vdW-DF-cx predicts that CsVN2 in Fd-3m has a volume of 18.0 Å³/atom. r2SCAN meta-GGA gives an As dopant on a N site (As_N) in La6In2N in Fm-3m (1 in every 4 substituted) a lattice constant a of 10.40 Å, a mean distance from the doped site to its 6 nearest neighbours of 2.813 Å and a change in volume per atom of 2.956 %. PBEsol+DMFT predicts that TiVS3(1 0 0) surface in P2_1/m (slab thickness = 11.4 Å) has a largest lasting moment of a d shell in the paramagnet of 1.279 μB, a largest instantaneous moment of a d shell of 2.092 μB and a mass enhancement of the quasiparticles of 2.352. DFT (PBEsol) gives rutile RuO2 a density of states within about 0.2 eV of the Fermi level of 0.582 states/eV per atom.